{"compound": "Mn2Co2SbAs", "space_group": "P-4m2, #115", "system": "2/2 superlattice", "method": "PBE", "volume [Å³ per atom]": 15.3}